- Mg4CdZnN4 (I212121): DFT-HSE06 calculated band gap 1.58 eV